Computed values

G0W0@ωB97X-D3(BJ)//ωB97X-D3(BJ) predicts that gaseous CCl2BrI (name: bromodichloroiodomethane) (remark: not checked against measurements) has a binding energy of occupied level 10, counted from the highest, with levels of like energy grouped of 22.6 eV, a binding energy of occupied level 11, counted from the highest, with levels of like energy grouped of 25.2 eV, a binding energy of occupied level 12, counted from the highest, with levels of like energy grouped of 26.0 eV and a binding energy of occupied level 13, counted from the highest, with levels of like energy grouped of 28.6 eV.